{"formula": "β-PbO2", "sg": "No. 136", "case": "uniaxial [001] strain of -3%, laterally clamped", "xc": "SevenNet-l3i5 (machine-learned potential)", "strain-induced change in total energy [meV per atom]": 10.27, "applied uniaxial stress (σ > 0 for tension) [GPa]": -7.748}
{"formula": "InAl3As4", "sg": "No. 160", "case": "under biaxial strain of -0.8% in the (0001) plane", "xc": "DFT (PBE)", "relative change in the (0001) interplanar spacing [%]": 0.407}
{"formula": "cubic RbPbBr3", "xc": "PET-OMat-S (machine-learned potential)", "cell volume per atom [Å3/atom]": 42.8}
{"formula": "SnGeSi4N8", "sg": "No. 6", "xc": "DFT (PBE)", "a [Å]": 7.884, "b-axis lattice constant [Å]": 3.033, "lattice parameter c [Å]": 8.010, "density ρ [g cm⁻³]": 4.136, "average nearest-neighbor distance [Å]": 1.769, "∠(a, c) of the conventional cell [°]": 119.4}
{"formula": "Be3MgS3Se", "sg": "No. 160", "xc": "PET-OMat-S (machine-learned potential)", "frequency of the lowest Γ-point optical mode (negative values denote imaginary frequencies) [cm⁻¹]": 58.78}
{"formula": "L12 TiAl3", "xc": "EAM (force field)", "cell volume per atom [Å3/atom]": 17.0}
{"formula": "Ge2Si", "sg": "No. 12", "xc": "GFN1-xTB (tight binding)", "bulk modulus [GPa]": 74}
{"formula": "ZrMoN2", "sg": "No. 164", "case": "(11-20) biaxial strain, ε_∥ = +3%, ε_⊥ = 0", "xc": "DFT (PBE)", "DOS within ~0.2 eV of E_F [states/eV per atom]": 0.341, "strain-induced change in total energy [meV per atom]": 40.90, "mean in-plane stress σ_∥ (positive = tensile) [GPa]": 18.92}
{"formula": "Al8As7Sb", "sg": "No. 6", "xc": "PET-OMat-S (machine-learned potential)", "remark": "without LO-TO splitting", "highest phonon wavenumber at q = 0 (without LO–TO splitting) [cm⁻¹]": 367}
{"formula": "GaBi", "sg": "No. 194", "xc": "DFT (PBE)", "DOS within ~0.2 eV of E_F [states/eV per atom]": 0.601}
{"formula": "Hf2SiN4", "sg": "No. 122", "case": "keeping the Ge2SiN4 lattice", "xc": "DFT (PBEsol)", "average nearest-neighbor distance [Å]": 1.816, "average distance from the Hf site to its 4 nearest neighbors [Å]": 2.050}
{"formula": "AgMn4O8", "sg": "No. 166", "case": "uniaxial strain ε = +2.4% along [11-20]", "xc": "DFT (PBEsol)", "net magnetic moment μ [Bohr magnetons per atom]": 0.85}
{"formula": "KMgP", "sg": "P4/nmm", "case": "-3% biaxial strain in the (110) plane", "xc": "DFT (PBEsol)", "frequency of the lowest Γ-point optical mode (negative values denote imaginary frequencies) [cm⁻¹]": 104.1, "direction-averaged optical dielectric constant": 6.075, "directionally averaged long-wavelength refractive index": 2.465}
{"formula": "NiIrCu", "sg": "I4mm", "case": "at 3 GPa", "xc": "vdW-DF-C09", "cell volume per atom [Å3/atom]": 12.0}
{"formula": "Fe5Co4Pd", "sg": "No. 83", "case": "uniaxial strain ε = -1.6% along [110]", "xc": "DFT (PBEsol)", "lattice parameter c [Å]": 2.755, "density ρ [g cm⁻³]": 9.044, "average nearest-neighbor distance [Å]": 2.420, "shortest Pd–neighbor distance in the first coordination shell [Å]": 2.563, "maximum first-shell bond length around palladium [Å]": 2.949, "⟨ε_⊥⟩ [%]": 0.722}
{"formula": "Ni3Cu2Al5", "sg": "No. 123", "case": "uniaxial strain ε = -1.5% along [110]", "xc": "DFT (PBE)", "cell volume per atom [Å3/atom]": 12.5}